Task: estimate the DFT-LDA result for tetragonal SrCu<sub>2</sub>P<sub>4</sub> (space group No. 139) (remark: doubtful: it includes the strain energy of another functional's geometry).
Answer: E<sub>form</sub> -0.4 eV/atom

Q: What does OFR2 give for tetragonal LaPdGe<sub>2</sub>Si (space group No. 107) ((100)-plane biaxial strain: +1%) (remark: doubtful)?
A: The ΔE vs. the undeformed cell is 1.697 meV per atom.